{"formula": "Ga2La3Ge3", "sg": "I4cm", "xc": "r2SCAN", "formation energy [eV per atom]": -0.85}
{"formula": "Ca3Ga8", "sg": "Immm", "xc": "r2SCAN", "formation energy [eV per atom]": -0.52}
{"formula": "GaInBa3", "sg": "C2/m", "xc": "r2SCAN", "formation energy [eV per atom]": -0.39}
{"formula": "KLaAu2Sb2", "sg": "P-3m1", "xc": "r2SCAN+rVV10", "formation energy [eV per atom]": -0.84}
{"formula": "Fe5Mn3Ca5Sr3O24", "sg": "P1", "xc": "r2SCAN+U", "formation energy [eV per atom]": -2.33}
{"formula": "CaYBi", "sg": "I4/mmm", "xc": "r2SCAN+rVV10", "formation energy [eV per atom]": -0.85}
{"formula": "V2Al5", "sg": "P4/mbm", "xc": "r2SCAN", "formation energy [eV per atom]": -0.25}
{"formula": "CrV2Si", "sg": "P4_2/mmc", "xc": "r2SCAN", "formation energy [eV per atom]": -0.44}
{"formula": "SrY5In3", "sg": "P63/mcm", "xc": "r2SCAN", "formation energy [eV per atom]": -0.45}
{"formula": "TaAgSrS4", "sg": "P2_1/m", "xc": "r2SCAN+rVV10", "formation energy [eV per atom]": -1.23}
{"formula": "PdSc3Ge3", "sg": "C2/m", "xc": "r2SCAN", "formation energy [eV per atom]": -0.92}
{"formula": "CrWLa2C3", "sg": "Cm", "xc": "r2SCAN", "formation energy [eV per atom]": -0.20}
{"formula": "ZnNi5Sb", "sg": "P4/mmm", "xc": "r2SCAN", "formation energy [eV per atom]": -0.08}
{"formula": "IrRhSrSi2", "sg": "I-4m2", "xc": "r2SCAN", "formation energy [eV per atom]": -0.98}
{"formula": "NbScAs2", "sg": "R3m", "xc": "r2SCAN", "formation energy [eV per atom]": -1.12}
{"formula": "Gd3SiSe2", "sg": "Immm", "xc": "r2SCAN+rVV10", "formation energy [eV per atom]": -1.73}